Calculated properties

CCSD(T)//ωB97X-D3(BJ) run on the gas-phase ion-pair formation e⁻ + WFCl4 → WCl4⁺ + F⁻ + e⁻ (remark: not checked against measurements) finished: minimum energy thermochemically required for the reaction at 0 K = 9.08 eV
r2SCAN-D4//ωB97X-D3(BJ) run on gas-phase dissociative electron attachment e⁻ + NbCl4(NHtBu) → NbCl3(NHtBu)⁻ + Cl (remark: not checked against measurements) finished: minimum energy thermochemically required for the reaction at 0 K = 1.57 eV